Simulation summary

compound	space group	case	method	result
CsBeF3	P212121, no. 19	(100) surface plane, 7.2 Å film	sX-LDA	theoretical band gap 8.6 eV
MoRh2Zn	P4/mmm, no. 123	(110) surface plane, 5.9 Å film	HSEsol	near-Fermi-level density of states (DOS, window half-width ≈ 0.2 eV) 0.423 states/eV per atom